Crystal	Symmetry	Case	Theory	Remark	Result
N2 adsorbed on Al/Co-terminated CoAl(110)	-	-	rev-vdW-DF2	-	zero-point energy change on adsorption 0.07 eV; net Bader charge on the adsorbate -0.32 e; work function change on adsorption (one adsorbate per 0.91 nm²) 0.16 eV; highest harmonic wavenumber of the adsorbate 2118 cm-1
Mn-doped 180° (010) domain wall (Mn on the Hf site) in the polar orthorhombic Pca2_1 phase of Hf<sub>0.5</sub>Zr<sub>0.5</sub>O<sub>2</sub>	-	for a defect in the 0 charge state at (0, 0, 0) of the nonpolar parent cell, one per 53 Å² of Pbca-like wall, tetragonal distortion inverted, polar layers in registry, cation layers alternating along c	HSE06 on r2SCAN+rVV10 geometries	not checked against measurements	binding energy to the wall (positive if they attract) 0.000 eV; size of its energy difference between the two domains 0.001 eV
rutile GeO2	P42/mnm	interstitial H, in its lowest form at each charge	DD-r2SCAN	not checked against measurements	relaxation volume (charge +1, Fermi level at the valence band top) 2.9 Å³; relaxation volume (charge +1, Fermi level at the conduction band bottom) 11.2 Å³; slope of the formation energy with tensile biaxial strain in the (001) plane (charge +1, Fermi level at the valence band top) -74 meV/%; slope of the formation energy with tensile strain under uniaxial stress along [100] (charge +1, Fermi level at the valence band top, minimum over orientations) -61 meV/%; slope of the formation energy with tensile strain under uniaxial stress along [100] (charge +1, Fermi level at the valence band top, maximum over orientations) 22 meV/%
ceria (CeO2)	Fm-3m	P on O's site	r2SCAN with HSE06 band edges	r2SCAN misplaces the host's 4f levels; the host's gap may be too narrow; this method missed its lab check	transition level above valence band (+3/-1) 2.85 eV; transition level below conduction band (+3/-1) 0.78 eV
gas-phase dissociative ionization e⁻ + MoO2Cl(OiPr) → MoO2Cl + OiPr⁺ (rearranged) + 2 e⁻	-	-	r2SCAN-D4//ωB97X-D3(BJ)	not checked against measurements	thermochemical threshold energy at 0 K 10.01 eV
w-aluminium nitride	-	carbon-on-aluminum substitution (C<sub>Al</sub>), lowest-energy structure taken separately for each charge	DD-r2SCAN	not checked against measurements	lowest principal value of the elastic dipole (positive if it expands the crystal) (charge +1, Fermi level at the valence band top) -21.1 eV; middle principal value of the elastic dipole (positive if it expands the crystal) (charge +1, Fermi level at the valence band top) -21.1 eV; highest principal value of the elastic dipole (positive if it expands the crystal) (charge +1, Fermi level at the valence band top) -10.5 eV
ZrO<sub>2</sub> (polar orthorhombic Pca2₁) doped with Mn on 3.12% of the cation sublattice and charge-balanced by vacancies on 1.56% of O sites	-	fully relaxed, one Zr<sub>31</sub>MnO<sub>63</sub> special quasirandom structure (SQS), single-domain, x_1 along the long axis and x_3 along P, with P referenced to fluorite	DFT-LDA	not checked against measurements	elastic constant C11 381 GPa; elastic constant C22 377 GPa; elastic constant C33 369 GPa; elastic constant C23 130 GPa; elastic constant C13 126 GPa; elastic constant C12 158 GPa
gas-phase reaction B(OEt)3 + H2S → B(OEt)2(SH) + EtOH	-	-	ωB97M(2)//PBE0-D3(BJ)	not checked against measurements; the barrier from the reactants' complex may be much higher	activation enthalpy at 298 K (one step, from separated reactants) 118.7 kJ/mol
free-standing (110) slab of tetragonal (P42/nmc) ZrO<sub>2</sub> with 6 cation layers	-	2 O removed from each face of the 26 Å² slab cell with 2 F added for each one, indexed using cell edges of 3.6, 3.6 and 5.2 Å	r2SCAN+rVV10	not checked against measurements; it may have no barrier to the lower form; only metastable	mean bond length in cation layer 1 (counted from the face with the higher vacuum level) 2.102 Å; mean bond length in cation layer 2 (counted from the face with the higher vacuum level) 2.144 Å; mean bond length in cation layer 3 (counted from the face with the higher vacuum level) 2.155 Å; mean bond length in cation layer 4 (counted from the face with the higher vacuum level) 2.141 Å; mean bond length in cation layer 5 (counted from the face with the higher vacuum level) 2.134 Å; mean bond length in cation layer 6 (counted from the face with the higher vacuum level) 2.098 Å
wz-GaN with a cation-site Nd concentration of 16.7%	-	stress-free, Ga<sub>40</sub>Nd<sub>8</sub>N<sub>48</sub> SQS supercell, one configuration, monodomain	GGA-PBEsol	not checked against measurements	piezoelectric constant e33 1.07 C/m²; piezoelectric constant e31 -0.55 C/m²; piezoelectric constant e15 -0.38 C/m²; piezoelectric constant e31,f of a clamped film -0.96 C/m²
the reaction Ir(acac)(CO)2(g) + 12 O3(g) → Ir(s) + 7 CO2(g) + 3/2 H2(g) + 12 O2(g) + 2 H2O(g)	-	acac: acetylacetonate	rev-vdW-DF2	this method missed its lab check, putting depositions too far uphill	electronic reaction energy -40.71 eV; reaction free energy with each gas at 1 bar (200 °C) -46.99 eV; reaction free energy with each gas at 1 bar (300 °C) -48.27 eV; reaction free energy with each gas at 1 bar (400 °C) -49.53 eV
isolated Si⁰–Ni⁰ atom pair	-	lowest electronic state found, interaction energy divided by the bare nuclear Coulomb repulsion	scalar-relativistic r2SCAN	not checked against measurements	screening function (0.2 Å apart) 0.265; screening function (0.25 Å apart) 0.210; screening function (0.3 Å apart) 0.165; screening function (0.35 Å apart) 0.130; screening function (0.4 Å apart) 0.104; screening function (0.45 Å apart) 0.0834
unsupported (010) nanosheet comprising 6 cationic layers of m-HfO<sub>2</sub> (P21/c)	-	4 H<sub>2</sub>O adsorbed on each surface per 26 Å² cell	HSE06 on r2SCAN+rVV10 geometries	this method missed its lab check; some molecules are loosely bound and turn easily; sensitive to the arrangement of H; the k-mesh can miss a band edge	ionisation energy (from the bulk band edge, mean of both faces) 6.37 eV
polar orthorhombic (Pca21) ZrO<sub>2</sub> with Al on 6.25% of the cation sites and W on 3.12% of the cation sites	-	fully relaxed, one Zr<sub>29</sub>Al<sub>2</sub>WO<sub>64</sub> special quasirandom structure (SQS), single-domain, x_1 along the long axis and x_3 along P, with P referenced to fluorite	HSE06 hybrid DFT	not checked against measurements	elastic constant C11 247 GPa; elastic constant C22 377 GPa; elastic constant C33 379 GPa; elastic constant C23 127 GPa; elastic constant C13 66 GPa; elastic constant C12 100 GPa
amorphous In-Ga-Zn oxide (In:Ga:Zn = 2:2:1)	-	O atom (neighbours Ga at 1.90 Å (which has 4 O), In at 2.13 Å (4 O), Ga at 2.19 Å (5 O), In at 2.37 Å (6 O); 2.39 Å from the defect) at interstitial H (charge 0; as H on metal; nearest metals In at 2.3 Å, Ga at 2.3 Å, In at 2.4 Å, Ga at 2.4 Å and Ga at 2.9 Å)	r2SCAN meta-GGA	a learned potential made the glass; this form is never the stable one in HSE06	isotropic ¹⁷O hyperfine coupling -20.9 MHz; principal ¹⁷O hyperfine value (smallest in size) -6.5 MHz; principal ¹⁷O hyperfine value (middle in size) -7.0 MHz; principal ¹⁷O hyperfine value (largest in size) -49.2 MHz
C15 ZrMo2	Fd-3m	r2SCAN structure	GGA-PBEsol	-	mean Fermi velocity 5.99 ×10⁵ m/s
Al2O3 on cation-terminated In0.5Ga0.5As(001)	-	Ga atom (bonded to 4 As at 2.47 to 2.48 Å; 9.3 Å into the In0.5Ga0.5As from the interface) in a stack	PBEsol ΔSCF on HSE06 geometries	atoms' shifts narrowly missed their lab check; one small model of the interface; the alloy is an ordered stand-in	core-level Ga 2p binding-energy shift (relative to the mean line inside the In0.5Ga0.5As) 0.01 eV; initial-state part of the Ga 2p shift (relative to the mean line inside the In0.5Ga0.5As) 0.01 eV; final-state (screening) part of the Ga 2p shift (relative to the mean line inside the In0.5Ga0.5As) 0.00 eV
peroxide defect formed by hole self-trapping (charge state +2) in amorphous In-Ga-Zn-O (In:Ga:Zn = 2:1:1)	-	charge +2, as a peroxide ion, with O bonded to Zn at 2.10 Å, In at 2.12 Å, In at 2.54 Å, and O bonded to Zn at 2.19 Å, In at 2.19 Å	r2SCAN meta-GGA	a learned potential made the glass	O-O bond length 1.479 Å; highest harmonic wavenumber of the defect's atoms, with the host held 872 cm-1; mean Bader charge of that O -0.70 e
Si(100)-(2×1):Cl with one Cl per dimer Si atom	-	one impact of a neutral 35 eV Ar atom, incident along the normal, aimed at a point 0.1 Å from the highest Si atom, on a line that passes 0.75 Å from Cl 1.9 Å above the top and 0.10 Å from Si at the top, slab at 0 K, at the moment of the greatest force on the projectile	r2SCAN meta-GGA	not checked against measurements; one trajectory, not a mean	potential energy (relative to the slab at rest and the projectile far away) 14.34 eV
β-CuPd	-	after r2SCAN structural relaxation	PBEsol + Boltzmann transport with a constant mean free path	not checked against measurements	transverse orbital magnetoresistance Δρ/ρ (averaged over three axes, with field times mean free path at 100 T nm) 1.8 %; transverse orbital magnetoresistance Δρ/ρ (averaged over three axes, with field times mean free path at 1000 T nm) 33 %; longitudinal orbital magnetoresistance Δρ/ρ (averaged over three axes, with field times mean free path at 100 T nm) 0.87 %; longitudinal orbital magnetoresistance Δρ/ρ (averaged over three axes, with field times mean free path at 1000 T nm) 12 %
amorphous In-Zn-O with In:Zn = 1:1	-	O atom (bonded to 4 In; 3.34 Å from the defect) at an O vacancy holding two H (charge +2; as one H on metal and a hydroxyl; the missing O was bonded to 4 In; nearest metals In at 2.0 Å, In at 2.1 Å, In at 2.4 Å, In at 2.6 Å and In at 3.5 Å)	LAK on r2SCAN geometries	such values missed their lab check; a learned potential made the glass	quadrupole coupling C_Q of ¹⁷O -2.93 MHz
SiO<sub>2</sub>/GaN system (polar GaN orientations)	-	Si atom (bonded to 4 O at 1.57 to 1.81 Å; 2.9 Å from the defect's centre; 2.5 Å into the amorphous SiO2 from the interface at the Ga face (0001) of GaN) at an O vacancy (charge +2; 1.2 Å into the amorphous SiO2 from the interface at the Ga face (0001) of GaN) in a stack	HSE06 hybrid DFT	one small model of the interface; atoms move off their sites	intrinsic-atomic-orbital (IAO) charge of Si (ground state) 1.81 e
adsorbate-free (111) surface of CoSi<sub>2</sub> with Si/Co/Si as its top three atomic layers	-	surface Co atom (bonded to 7 Si, and to Si of the adsorbate; 0.5 Å below the adsorbate-free surface's top heavy atom) beside reacted SiH2I2 (split into SiH2 (on Co and Si) and 2 × I (on Co and Si)), 0.91 nm⁻² coverage	r2SCAN ΔSCF on r2SCAN+rVV10 geometries	its lab check passed, but had no case like this; its calibration, in a metal, may not carry over; other products may be lower	core-level Co 2p3/2 binding energy (from the Fermi level, calibrated to one measured line) 778.55 eV
Al2O3 on Al0.25Ga0.75N(0001)	-	added F atom (bonded to 3 Al at 1.75 to 2.07 Å; 1.1 Å into the amorphous Al2O3 from the interface at the N face (000-1) of Al0.25Ga0.75N) at an O vacancy with added 2 F (charge 0; 1.2 Å into the amorphous Al2O3 from the interface at the N face (000-1) of Al0.25Ga0.75N) in a stack	r2SCAN ΔSCF on HSE06 geometries	atoms' shifts narrowly missed their lab check; one small model of the interface; the glass has partly ordered	core-level F 1s binding energy (from the valence band maximum of Al0.25Ga0.75N, calibrated to one measured line) 685.45 eV